DFT results

Calculations on an interstitial hydrogen impurity just beneath the (111) face of iridium (energetically most favourable site 2.15–4.3 Å into the slab, at 1.7 H atoms per square nanometre) with rev-vdW-DF2 yield a maximum relaxation distance of any host atom of 0.06 Å and an elastic energy of the host crystal of 0.16 eV. Calculations on interstitial N in the subsurface of Si-terminated tetragonal WSi2(112) (energetically most favourable site 2.15–4.3 Å into the slab, at 1.2 N atoms per square nanometre) with rev-vdW-DF2 yield a maximum relaxation distance of any host atom of 0.47 Å and an elastic energy of the host crystal of 1.42 eV. Calculations on the TS for inward diffusion of O at Si-terminated TaSi2(10-12) (the most weakly bound atom of an adsorbed layer of 4.9 O atoms/nm² (5 per cell), with the others left on the surface, between its most stable site up to 2.15 Å deep and that 2.15 to 4.3 Å deep) with rev-vdW-DF2 yield a maximum displacement of a substrate atom due to all O atoms in the supercell of 0.95 Å and a host-lattice strain energy per cell due to all O atoms of 4.25 eV. With rev-vdW-DF2, we obtain for subsurface interstitial O under the Si-terminated C54-TiSi2(111) surface (axes a < b < c, the most weakly bound atom of an adsorbed layer of 4.4 O atoms/nm² (3 per cell), with the others left on the surface, most stable site up to 2.15 Å deep) (remark: the clean surface is partly reconstructed; metastable, as a structure with a displaced host atom lies lower) a maximum displacement of a substrate atom due to all O atoms in the supercell of 1.05 Å and a host-lattice strain energy per cell due to all O atoms of 1.97 eV. Calculations on Rh(111) with O at the transition state for inward diffusion (the most weakly bound atom of an adsorbed layer of 10.6 O atoms/nm² (6 per cell), with the others left on the surface, between its most stable site up to 2.15 Å deep and that 2.15 to 4.3 Å deep) with rev-vdW-DF2 yield a maximum displacement of a substrate atom due to all O atoms in the supercell of 0.85 Å and a host-lattice strain energy per cell due to all O atoms of 3.82 eV. With rev-vdW-DF2, we obtain for subsurface interstitial O under the Ni/Si-terminated NiSi(111) surface (axes b < a < c, 1.3 O atoms/nm², most stable site 2.15 to 4.3 Å deep) a maximum relaxation distance of any host atom of 0.62 Å and an elastic energy of the host crystal of 1.46 eV. With rev-vdW-DF2, we obtain for the transition state for diffusion of O into the Al-terminated θ-CuAl2(001) surface (the most weakly bound atom of an adsorbed layer of 5.5 O atoms/nm² (4 per cell), with the others left on the surface, between its most stable site up to 2.15 Å deep and that 2.15 to 4.3 Å deep) a maximum displacement of a substrate atom due to all O atoms in the supercell of 0.77 Å and a host-lattice strain energy per cell due to all O atoms of 1.42 eV. Calculations on the transition state for diffusion of N into the Al/Sc-terminated Al3Sc(111) surface (1.1 N atoms/nm², between its most stable site up to 2.15 Å deep and that 2.15 to 4.3 Å deep) with rev-vdW-DF2 yield a maximum relaxation distance of any host atom of 0.41 Å and an elastic energy of the host crystal of 0.56 eV. Calculations on an adsorbed N atom on IrAl(110) with mixed Al–Ir termination (nitrogen in the energetically favored site, area density 2.0 nm⁻²) with rev-vdW-DF2 yield a maximum relaxation distance of any host atom of 0.37 Å and an elastic energy of the host crystal of 0.54 eV. With rev-vdW-DF2, we obtain for interstitial H in the subsurface of Co/Si-terminated CoSi2(110) (1.2 H/nm², most stable site at depth ≤ 2.15 Å) a maximum relaxation distance of any host atom of 0.25 Å and an elastic energy of the host crystal of 0.25 eV. With rev-vdW-DF2, we obtain for atomic O on the ferromagnetic Co(0001) surface (oxygen in the energetically favored site, area density 2.1 nm⁻²) a maximum relaxation distance of any host atom of 0.10 Å and an elastic energy of the host crystal of 0.12 eV. With rev-vdW-DF2, we obtain for the transition state for diffusion of H into the stepped Ru(10-15) surface (1.0 hydrogen atoms nm⁻², on the path linking the energetically preferred surface and subsurface (to 2.15 Å depth) positions) a maximum relaxation distance of any host atom of 0.19 Å and an elastic energy of the host crystal of 0.33 eV. With rev-vdW-DF2, we obtain for Mo(110) with N at the transition state for inward diffusion (N overlayer of areal density 5.3 nm⁻² (3 atoms per cell), most weakly held atom between its optimal sites on the surface and no more than 2.15 Å beneath it, remainder left adsorbed) a maximum displacement of a substrate atom due to all N atoms in the supercell of 0.72 Å and a host-lattice strain energy per cell due to all N atoms of 2.39 eV. Calculations on an interstitial oxygen impurity just beneath the (100) face of copper (energetically most favourable site 2.15–4.3 Å into the slab, at 1.7 O atoms per square nanometre) with rev-vdW-DF2 yield a maximum relaxation distance of any host atom of 0.30 Å and an elastic energy of the host crystal of 0.79 eV. With rev-vdW-DF2, we obtain for subsurface interstitial O under the ferromagnetic Ni(111) surface (energetically most favourable site 2.15–4.3 Å into the slab, at 2.1 O atoms per square nanometre) a maximum relaxation distance of any host atom of 0.22 Å and an elastic energy of the host crystal of 0.83 eV. Calculations on W(110) with C at the transition state for inward diffusion (1.8 carbon atoms nm⁻², on the path linking the energetically preferred surface and subsurface (to 2.15 Å depth) positions) with rev-vdW-DF2 yield a maximum relaxation distance of any host atom of 0.44 Å and an elastic energy of the host crystal of 1.67 eV.